Calculated properties

PBEsol run on Pt4Sr5 (#12) finished: DOS near EF (about ±0.2 eV) = 0.383 states/eV per atom
r2SCAN run on Mn6S4SeTe (#8) (remark: not the ground state) finished: mean distance d_avg of the 4 nearest atoms from the Mn site = 2.520 angstrom